Calculated properties

Formula & Case & Functional & Remark & ⁶⁷Zn quadrupolar coupling constant C_Q [MHz] & EFG tensor asymmetry \\
\hline
InGaZnO₄ (amorphous) & Zn atom (bonded to 4 O; 3.63 Å from the defect) at interstitial H (charge +1; as a hydroxyl; nearest metals Ga at 2.5 Å, Zn at 2.5 Å, Zn at 2.7 Å, Ga at 2.8 Å and Ga at 3.0 Å) & r2SCAN & such values missed their lab check; a learned potential made the glass; includes a lasting rearrangement of the glass; the sign means little, as η is near 1 & -19.5 & 0.92 \\